MnTaMoIr [P4/nmm, No. 129] by DFT-PBEsol -> atomic volume 15 Å³ per atom
Ru₃Cu₂ [R-3m, No. 166] by SevenNet-l3i5 (machine-learned potential) -> atomic volume 14 Å³ per atom